DFT results

Formula	Space group	Theory	Monolayer ionization energy [eV]	Monolayer electron affinity [eV]	Single-layer thickness (outermost atoms, center to center) [Å]	Single-layer strain on separation from the parent crystal [%]	Interlayer spacing in the crystal [Å]	Closest interlayer contact distance [Å]
MgIn2Te4 (magnesium indium telluride)	R-3m	r2SCAN+rVV10	4.95	4.00	11.01	0.0	14.39	4.22